Computed values

Task: estimate the HSE06+D3 result for ordered In<sub>0.5</sub>Ga<sub>0.5</sub>Te in P3m1, #156.
Answer: atomic volume 34 Å^3/atom

Q: What does MACE-MPA-0 (machine-learned potential) give for Fe3As in P63/mmc?
A: The atomic volume is 12 Å^3/atom.

Q: What does SevenNet-l3i5 (machine-learned potential) give for FeCo4Pd2Pt3 in Pmm2?
A: The atomic volume is 14 Å^3/atom.

Q: What does DFT (PBEsol) give for NbRu<sub>2</sub>Ni in P4/mmm, #123 (-2.4% biaxial strain in the (100) plane)?
A: The atomic volume is 13 Å^3/atom.